First-principles data

Ca2CuZn2AsP2 (P63mc); DFT (r2SCAN); mass per unit volume: 4.44 g/cc; formation energy with respect to competing phases: 3 meV/atom; cohesive energy: 3.47 eV atom⁻¹
Ti3NbN4 (Pm-3m); DFT (r2SCAN); r2SCAN resistivity of a square wire of width 8 nm at 300 K, including any spin-orbit correction: 30.2 micro-ohm cm; Drude relaxation time at 300 K (r2SCAN, with any spin-orbit correction): 2.7 fs; phonon-limited electrical resistivity at 77 K from the Ziman formula: 3.21 micro-ohm cm; r2SCAN plasma energy including any spin-orbit correction: 8.38 eV; relative increase in electron-phonon resistivity with temperature at 300 K in r²SCAN (spin-orbit correction included, if any): 0.391 % per K; resistivity anisotropy ρ_max/ρ_min (r2SCAN, with any spin-orbit correction): 1.00
CaN2 (I4/mmm); DFT (r2SCAN); largest local moment: 0.25 μ_B; magnetic polarization J: 0.00 T; absolute DOS spin polarization at EF: 0.00 %; energy change from FM to the most stable non-FM ordering: -43 meV per magnetic atom
Bi4SnAs3 (R3m); DFT (r2SCAN); mass per unit volume: 7.84 g/cc; formation energy with respect to competing phases: 76 meV/atom; cohesive energy: 2.58 eV atom⁻¹; density of states at the Fermi energy: 0.24 per eV per atom
BaMn3 (P63/mmc); DFT (r2SCAN); bulk modulus K: 24 GPa
Na2Cu2SeS (Pmmn); r²SCAN+rVV10; shear modulus: 27 GPa; E: 70 GPa
(001) Y2CS surface (C2/m); DFT (r2SCAN); WF: 3.29 eV
Cs2HgSnTe4 (I-42m); r²SCAN+rVV10; calculated direct band gap: 1.37 eV
CoBe4Al (P-6m2); DFT (r2SCAN); calculated band gap: 0.00 eV
CdTe2 (Pa-3); DFT (r2SCAN); bulk modulus K: 43 GPa
TaCrO4 (P2/m); r²SCAN+U; mass per unit volume: 6.94 g/cc; formation energy with respect to competing phases: 103 meV/atom
RhAl3 (P63/mmc); DFT (r2SCAN); bulk modulus K: 148 GPa
(211) AlIrSi surface (Cmce); DFT (r2SCAN); E_surf: 1.82 J m-2
Ti2NbCN2 (R3m); DFT (r2SCAN); relative width of the superconducting gap distribution on the Fermi surface (r2SCAN functional): 50 %; intrinsic coherence length ξ0 from r²SCAN: 104 nm; r2SCAN London penetration depth λL in the clean limit: 72 nm; λ⟨ω²⟩ (r2SCAN): 892 meV²; logarithmic moment ω_log of the Eliashberg spectral function at the r2SCAN level: 32.2 meV
Ru4Os5Ga3Al3Si9 (P-1); DFT-PBEsol; magnetic moment: 0.00 Bohr magnetons per atom
Li2ZnAl2C5N10 (C222); B3LYP, of the electrons alone, at long wavelengths; linear birefringence: 0.483